Calculated properties

(3 3 1) Ru₂TcGa surface (space group Fm-3m); r²SCAN; electron work function: 4.60 eV
(1 3 0) HfCu surface (space group Cmcm); r2SCAN+rVV10; electron work function: 4.17 eV
(1 1 0) Co surface (space group Im-3m); r²SCAN; electron work function: 4.91 eV; vs lab value: Co (P63/mmc): work function 5 eV (approximate mid-value of reported values)
(1 1 -1) Sr₂Rh₂Al surface (space group C2/c); r²SCAN; electron work function: 2.58 eV
(0 3 1) ErMnAl surface (space group Imma); r²SCAN; electron work function: 3.59 eV
(1 0 0) NaAu₄In₂ surface (space group I4/mcm); r²SCAN; electron work function: 3.49 eV
(2 1 1) Mg₂Pd₆P surface (space group Immm); r²SCAN; electron work function: 4.43 eV
(1 0 2) Sc₄GaTe surface (space group Pnma); r²SCAN; electron work function: 3.28 eV
(1 3 1) La₂Pd₄Cu₃ surface (space group Cmce); r²SCAN; electron work function: 3.81 eV
Mg2Pd3Au (space group P4/mmm), (111) surface; r²SCAN; electron work function: 4.37 eV
(10-12) Hf₃C₂N surface (space group P-3m1); r²SCAN; electron work function: 2.98 eV
Pr2CuSi2 (space group C2/m), (112) surface; r²SCAN; electron work function: 3.24 eV